Simulation summary

Sr3CoRuO6 [C2/c], (110) surface, ending in Sr over O, from the bulk band edges by r2SCAN+U => electron affinity 2.03 eV
Al₂SrSiO₃N₂(001) slab [P2₁2₁2₁, #19], top layer O, then SrAlO, from the bulk band edges by hybrid DFT (HSE06) => electron affinity 0.57 eV